Crystal; Symmetry; Method; Result
trigonal Hf3 Mg1 Mo1; P3; r²SCAN; "density ρ 10.39 g/cm3; decomposition energy (negative if stable) 28 meV atom⁻¹; density of states at the Fermi level 0.54 per eV per atom"
monoclinic Pt2 S6 Si1 Ti1; P2/m; r2SCAN+rVV10; "density ρ 4.93 g/cm3; decomposition energy (negative if stable) 68 meV atom⁻¹; cohesive energy per atom 4.86 eV per atom; density of states at the Fermi level 0.10 per eV per atom"